DFT results

According to r2SCAN meta-GGA, an In atom (with a share of the trapped electrons; neighbours O at 2.09, 2.14, 2.17 and 2.31 Å; nearest metal In at 2.83 Å; 2.7 Å from the defect) at interstitial H (charge -1; as a hydroxyl; nearest metals Zn at 2.4 Å, In at 2.6 Å, In at 2.7 Å, Zn at 2.8 Å and In at 2.9 Å) in a-InZnO (In:Zn = 2:1) (remark: such values missed their lab check, which had only other elements; a learned potential made the glass; it may ionize in a larger cell; metals trap two of the electrons, and in HSE06 such forms are almost never as stable as charge +1; includes a lasting rearrangement of the glass) has a nuclear quadrupole interaction constant C_Q(¹¹⁵In) of -118 MHz and a η (EFG) of 0.87. According to r2SCAN meta-GGA, an In atom (bonded to 6 O; 3.46 Å from the defect) at an O vacancy (charge +2; the missing O was bonded to 4 In; nearest metals In at 2.1 Å, In at 2.1 Å, In at 2.6 Å, In at 3.0 Å and In at 3.5 Å) in In2O3 in the amorphous state (remark: such values missed their lab check, which had only other elements; a learned potential made the glass) has a nuclear quadrupole interaction constant C_Q(¹¹⁵In) of 331 MHz and a η (EFG) of 0.25.